Calculated properties

a near-interfacial (V_O + H) defect in the a-Al2O3/bixbyite In2O3(001) heterostructure (4.7 Å away from interface 1, within the bixbyite In2O3) was studied in r2SCAN (remark: one site in one model; shallow levels aren't counted; the passivant doesn't stay bonded at the defect; its depth differs with its charge), where its stable charge with the Fermi level at the VBM of bixbyite In2O3 equals 3 e and its stable charge with the Fermi level at the CBM of bixbyite In2O3 equals 1 e.